{"compound": "ordered Cs1.5K0.5S", "space_group": "P-4m2", "system": "neutral Cs monovacancy (site 1 of 3), 24 atoms per supercell", "method": "TASK", "total magnetic moment per cell [μ_B]": 1, "largest atomic spin magnetic moment [μ_B]": 0.081}